DFT-r2SCAN predicts that Al3BN2Sb2 (No. 156) (remark: without LO-TO splitting) has a maximum zone-center phonon frequency (no LO-TO splitting) of 977 cm-1.

PET-MAD-S 1.6+D3(BJ) (machine-learned potential) predicts that MgCdZn2Te4 (No. 111) (remark: without LO-TO splitting) has a maximum zone-center phonon frequency (no LO-TO splitting) of 278 cm-1.